First-principles data

Measurements on CoPd (phase not stated) find an ordered moment of 2 μB (for Co, neutron diffraction). When CoPd (R-3m, #166) is calculated with DFT (PBE), the density of states within about 0.2 eV of the Fermi energy is 1.164 states/eV per atom, the average electron speed at the Fermi level is 3.390 10⁵ m/s, the electron spin polarization in an energy window around EF is -75.60 % and the largest single-site spin moment (m_max) is 1.924 Bohr magnetons. We ran DFT (LDA) on Sn3SeTe2 (P-3m1, #164) (remark: doubtful: it includes the strain energy of another functional's geometry) and found that its formation enthalpy is -0.29 eV per atom. When a Cs3BrI2(100) slab (Cmmm, #65) (6.3-Å-thick slab) is calculated with PBE0@PBE, the ionization energy is 5.94 eV. When a neutral As vacancy (next to 3 Ga and 1 In) in InGa3As4 (Amm2) (32-atom cell) is calculated with DFT (PBEsol), the average displacement of first-nearest-neighbor atoms away from the defect site is -0.203 Å and the greatest distance moved by any host atom is 1.012 Å.